Calculated properties

ωB97M-V/SMD//B3LYP-D4 gives the cleavage of the Al–N bond by H₃PO₄ in water for the AlCl₂(H₂O)-NH₂ cluster model of AlN (with 3 extra explicit water molecules and 1 M etchant, route where the new group first attaches to the metal) (remark: this method missed its lab check; includes the metal's uptake of water; the metal may hold too few waters) a ΔE_elec of the product complex vs. separated reactants of -107.3 kJ/mol.
ωB97M-V/SMD//B3LYP-D4 predicts that the Al–O cleavage reaction Al(OH)₂(H₂O)–OSi(OH)₃ + HF + H₃O⁺ in water (aluminum silicate cluster model) (extra explicit H2O: 3, etchant: 1 mol/L, preassociated, pathway: metal binds incoming ligand first) (remark: this method missed its lab check; includes the metal's uptake of water; the metal may hold too few waters; forms with a further bridge, which can be much lower, were left out) has a ΔE_elec of the product complex vs. separated reactants of -158.5 kJ/mol.